DFT results

When the transition state of the gas-phase reaction WF6 + Si(OCH3)(OSiH3)3 → W(CH3O)F5 + SiF(OSiH3)3 (singlet path; second reactant: a molecular model of a methoxy group; surface modeled: silica) is calculated with ωB97X-D3(BJ), the W-F distance (breaking bond) is 2.08 Å, the breaking-bond W-F MBO is 0.49, the Si-O distance (breaking bond) is 1.81 Å, the breaking-bond Si-O MBO is 0.71, the length of the forming W–O bond is 2.07 Å and the MBO(W···O) for the bond being formed is 0.64. When S substituting on the Al site at the (211) twin interface in the θ phase CuAl2 (1 solute atom per 0.74 nm²) is calculated with PBEsol (remark: not checked against measurements; the solute relaxes over 1 Å off that site), the segregation energy at the most stable site, relative to a substitutional site in bulk CuAl2 (negative = favorable segregation) is -0.34 eV. When the gas-phase reaction Sn(OEt)2 → SnH(OEt) + MeCHO is calculated with transition-state theory on r2SCAN-D4//PBE0-D3(BJ) (remark: not checked against measurements; the saddle lies below the separated products), the log10 k_uni (s⁻¹) in the high-pressure limit at 200 °C is 0.4, the log10 k_uni (s⁻¹) in the high-pressure limit at 300 °C is 2.7 and the log10 k_uni (s⁻¹) in the high-pressure limit at 400 °C is 4.3. When an unsupported 10-cation-layer (110) slab cleaved from ferroelectric o-Hf0.5Zr0.5O2 (Pca21) ([001] polar axis, Hf and Zr on alternating atomic planes, pristine surfaces) is calculated with r2SCAN+rVV10 (remark: not checked against measurements), the average bond length in cation layer 1 from the surface (averaged over both surfaces) is 2.069 Å, the average bond length in cation layer 2 from the surface (averaged over both surfaces) is 2.132 Å, the average bond length in cation layer 3 from the surface (averaged over both surfaces) is 2.135 Å, the average bond length in cation layer 4 from the surface (averaged over both surfaces) is 2.140 Å and the average bond length in cation layer 5 from the surface (averaged over both surfaces) is 2.139 Å.